Computed values

When the reaction P-O + HCl → P-Cl + H-O of one molecule with one P-O bond in PSG with a 1:8 P:Si atomic ratio (modeled as Si32P4O74) (molecule alongside, prior to cleavage of one 1.6 Å bond chosen for its low-lying saddle point, between the attacked P (bonded to 4 O) and the leaving O (bonded to 2 P, angle at O 133°)) is calculated with r²SCAN+rVV10 (remark: the glass is a bond-switching model), the Bader charge of the attacked P is 3.78 e, the Bader charge of the leaving O is -1.57 e, the Bader charge of the molecule's Cl is -0.51 e and the Bader charge of the transferred H is 0.47 e.
We ran r²SCAN+rVV10 on the reaction P=O + NH3 → P(NH2)-OH of one molecule with one P=O bond in BPSG oxide with atomic ratios B/Si = 3/14 and P/Si = 2/14 (simulation cell Si28B6P4O75) (at one 1.45 Å bond picked for a low transition state, with the attacked P bonded to O at 1.45, O at 1.56, O at 1.57 and O at 1.58 Å, and the double bond's O to P at 1.45 Å, the 2nd of 2 such, with the molecule beside it, before it reacts) (remark: the glass is a bond-switching model) and found that its Bader charge of the attacked P is 3.77 e, its Bader charge of the double bond's O is -1.46 e, its Bader charge of the molecule's N is -1.20 e and its Bader charge of the transferred H is 0.42 e.